Calculated properties

compound, symmetry, method, remark, E_form [eV per atom]
ReMoPSb3, Cm, MACE-MPA-0 (machine-learned potential), -, 0.04
triclinic PtZrS4, P-1, DFT-LDA, doubtful: it includes the strain energy of another functional's geometry, -1.03